formula  symmetry  case  theory  specific surface energy [J/m²]
BaSr2Ti2O7 (110) surface  I4/mmm, tetragonal  -  DFT (r2SCAN)  1.06
LaPt2Si  Cmcm  (110) surface  DFT (r2SCAN)  1.23
scheelite-type YVO4 (112) surface  -  -  DFT (r2SCAN)  1.03
Th2TcAl3 (20-21) surface  P63/mmc, hexagonal  -  DFT (r2SCAN)  1.49
half-Heusler MgCuBi (100) surface  -  -  DFT (r2SCAN)  0.75
MnPd5 (10-10) surface  P-62m, hexagonal  -  DFT (r2SCAN)  1.75
MnVTe3 (11-23) surface  P-31c, trigonal  -  DFT (r2SCAN)  0.33
Co3CdN (211) surface  Pm-3m, cubic  -  DFT (r2SCAN)  1.68
TaFeGe (112) surface  Pnma, orthorhombic  -  DFT (r2SCAN)  1.89
Ti3V2Si3  P63/mcm  (0001) surface  DFT (r2SCAN)  2.30
CaAuSb  P63/mmc  (10-11) surface  r2SCAN+rVV10  0.76
TiSn2O6  P42/mnm  (110) surface  DFT (r2SCAN)  1.05
HfCoGe (101) surface  Pnma, orthorhombic  -  DFT (r2SCAN)  1.91
ZnSiBi2 (114) surface  I-42d, tetragonal  -  r2SCAN+rVV10  0.60
Ga4GeS4 (100) surface  Pa-3, cubic  -  DFT (r2SCAN)  0.73
LiTl2InF6 (111) surface  Fm-3m, cubic  -  DFT (r2SCAN)  0.30
Hf3CuSi3 (312) surface  C2/m, monoclinic  -  DFT (r2SCAN)  2.04
TiAl2 (116) surface  I41/amd, tetragonal  -  DFT (r2SCAN)  1.63
Ba2AlSbS5 (210) surface  Pnma, orthorhombic  -  r2SCAN+rVV10  0.44
C4N4S3  P21/m  (011) surface  r2SCAN+rVV10  0.16
Ca4AsCl5 (001) surface  C2/m, monoclinic  -  DFT (r2SCAN)  0.20
NbP (112) surface  I41md, tetragonal  -  DFT (r2SCAN)  2.21
Bi5Fe2O12  C2/m  (111) surface  DFT (r2SCAN)  0.42
YAlTe3  Ama2  (010) surface  r2SCAN+rVV10  0.08